Calculated properties

GeTe2 (space group P-3m1)
functional: r2SCAN+rVV10
lowest optical phonon frequency at Γ (imaginary shown as negative): 108.3 cm-1